Computed values

(557) Cu surface (Fm-3m), off-cut from (111), not reconstructed
functional: LDA on rescaled PBEsol geometries
remark: not checked against measurements
workfunction: 5.0 eV
experimental value: Cu (Fm-3m): work function 4.7 eV (approximate value, photoelectric)